DFT results

calcium gold oxide (CaAuO2) (C2/m, No. 12) | HSE06 | computed energy band gap 2.5 eV
AlYO2S (P4mm, No. 99) | LAK | effective mass of electrons 0.53 m₀
Mg4BaGe2Si (P4/mmm, No. 123) | SCAN+rVV10 | computed energy band gap 0.0 eV
TlAsTe2 (R3m) | LDA | formation energy -0.1 eV/atom
Ta2SiC (P6_3/mmc, No. 194) | HSE06 | elastic tensor component C33 391.1 GPa | elastic tensor component C44 224.0 GPa | polycrystalline Poisson's ratio ν (Hill average) 0.281 | longitudinal acoustic velocity (polycrystalline average) 5.770 km/s | shear sound speed (polycrystalline) 3.184 km/s | elastic-constant Debye temperature T_D 442.1 K
barium gallium niobium oxide (Ba2GaNbO6) (Fm-3m, No. 225) | r2SCAN (remark: doubtful) | hole effective mass (harmonic mean over directions) 1.318 m₀
Y4AsP2Se (P2/m, No. 10), ε_biax = +1.5% in the (001) plane | r2SCAN | V/N 24 Å3/atom
intermetallic Hf2Nb2Ga (I4/mmm, No. 139) | PBEsol | DOS near E_F (about ±0.2 eV) 0.892 states/eV per atom | arithmetic mean of the Voigt and Reuss shear moduli 53.75 GPa | E_Hill 143.1 GPa | elastic tensor component C11 213.4 GPa | elastic tensor component C12 111.6 GPa | elastic tensor component C13 110.8 GPa